Formula; Symmetry; System; Theory; Semilocal ionisation energy [eV]; Semilocal electron affinity [eV]
AlTa2O6; P42/mnm; (110) surface, against: water; r2SCAN; 4.27; 3.55